* calcium tungstate (I4₁/a), +3% uniaxial deformation along [001]: DFT-PBEsol calculated direct gap E_g,dir 4.056 eV
* ordered ZnS₀.₂Te₀.₈ (I4̄): DD-PBE0 calculated direct gap E_g,dir 1.920 eV, median ħω of optical transitions 5.089 eV
* lead borophosphate (P3₁21): mBEEF calculated direct gap E_g,dir 5.295 eV
* Ba₂Bi₂O₇ (C2/m): DFT-HSE06 calculated direct gap E_g,dir 2.841 eV, median ħω of optical transitions 8.449 eV
* stannite CZTSe: DFT-HSE06 calculated direct gap E_g,dir 0.622 eV [measured: Cu2ZnSnSe4 (kesterite, I-4): band gap = 1.05 eV (300 K, direct)]
* BaSr2Ti3O9 (P-3m1), +1.6% biaxial strain in the (0001) plane: mBJ calculated direct gap E_g,dir 2.881 eV
* SnGeSSe (Pm), [100]–[001] shear strain: +0.75%: GW (G₀W₀@r2SCAN) calculated direct gap E_g,dir 1.044 eV
* Sc₂VAsO₈ (I4̄), [001] axis strained by +2%, remaining dimensions unchanged: DFT-HSE06 calculated direct gap E_g,dir 4.380 eV, strain energy per atom 2.415 meV/atom, σ (uniaxial, tension positive) 4.065 GPa